Simulation summary

Compound & Symmetry & Case & Theory & Remark & Result \\
\hline
gaseous Ga(C5Me5) & - & name: (pentamethylcyclopentadienyl)gallium & ωB97X-D3(BJ) & - & Hirshfeld charge on Ga 0.10 e; Hirshfeld charge on the pentamethylcyclopentadienyl ligand -0.10 e \\
GaAs(100)-(2×2), ending in As dimers with one H each & - & - & r2SCAN ΔSCF on r2SCAN+rVV10 geometries & its lab check passed, but had no case like this; its calibration, in a metal, may not carry over & interior Ga 2p3/2 BE (depth ≈ 6 Å, vs. E_vac, one-point calibration to experiment) 1121.48 eV; interior As 3d5/2 BE (depth ≈ 6 Å, vs. E_vac, one-point calibration to experiment) 45.49 eV \\
gas-phase dissociation BCl2(StBu) → BCl(StBu) + Cl & - & - & r2SCAN-D4//ωB97X-D3(BJ) & not checked against measurements & BDE at 0 K 4.78 eV \\
diffusion of Bi through the fcc Cu lattice & - & - & RPBE & the same calculation in r2SCAN missed its lab check & activation enthalpy of diffusion, including any defect formation enthalpy 1.26 eV \\
gas-phase DEA reaction e⁻ + LaO → La⁻ + O & - & - & CCSD(T)//ωB97X-D3(BJ) & not checked against measurements; an atom's spin-orbit lowering may be too small & reaction threshold energy from thermochemistry at 0 K 7.52 eV \\
diamond cubic Si & Fd-3m, No. 227 & Te_Si–Au_Si pair, M_tot = 1 μ_B at q = 0, M_tot = 0 μ_B at q = -1 & HISS & such values missed their lab check & PL FWHM (0 K, electron capture, initial charge 0) 0.11 eV; photoluminescence linewidth at 0 K for recombination of a valence-band hole with the defect in charge state -1 0.12 eV \\
the gas-phase reaction MoO2(Me-amd)2 → MoO(Me-amd)2 + O & - & Me-amd: N,N'-dimethylacetamidinato & a collision-limit estimate on r2SCAN-D4//PBE0-D3(BJ) & not checked against measurements & log10 of the upper limit to the high-pressure-limit rate constant (s⁻¹) at 200 °C -42.5; log10 of the upper limit to the high-pressure-limit rate constant (s⁻¹) at 300 °C -32.2; log10 of the upper limit to the high-pressure-limit rate constant (s⁻¹) at 400 °C -24.9 \\
the reaction MoO(acac)2(OH)* → MoO(acac)2* + OH* on Mo(321) & - & acac: acetylacetonate & r2SCAN+rVV10//rev-vdW-DF2 & this method puts whole depositions too far uphill & reaction energy with each species adsorbed separately -1.05 eV \\
clean (0001) facet of Ru & - & reaction SiMe3(NHSiMe3) → SiMe3* + NHSiMe3* (SiMe3(NHSiMe3) = hexamethyldisilazane), surface cell area 1.01 nm² & rev-vdW-DF2//r2SCAN+rVV10 & r2SCAN+rVV10 missed its lab check on barriers; from a constrained structure, not a true saddle & energy barrier with respect to the adsorbed state 0.37 eV; E_TS relative to the separated reactants -0.39 eV \\
LiAu3 & Pm-3m & r2SCAN structure & DFT-r2SCAN & - & mean Fermi velocity v_F 10.7 ×10⁵ m/s \\
B3-type Al0.75Sc0.25N with B at 12.5% cation-site occupancy & - & σ = 0, single SQS configuration, Al30Sc12B6N48 & r2SCAN+rVV10 & - & average effective coordination number of N 3.1; d_mean(N), bond length 1.817 Å \\
tetragonal SrPtGe3 & I4mm, No. 107 & cell and coordinates from the r²SCAN meta-GGA & r2SCAN + spin-orbit coupling + Boltzmann transport with a constant mean free path & the same calculation in r2SCAN missed its lab check & Hall carrier density at 295 K from the absolute value of the average Hall coefficient 4.56 ×10²² cm⁻³; carrier Hall mobility normalised to a mean free path of 1 nm at 295 K 0.730 cm²/(V s) \\